According to DFT-PBEsol, ScPd6Ge2 in P-62m has an elastic modulus C33 of 170.6 GPa, an elastic modulus C44 of 54.62 GPa, a polycrystalline Poisson's ratio ν (Hill average) of 0.371, an aggregate compressional wave velocity V_P of 4.678 km s⁻¹, a transverse sound velocity v_t of the polycrystalline aggregate of 2.119 km s⁻¹ and a Debye temperature (elastic) of 288.0 K.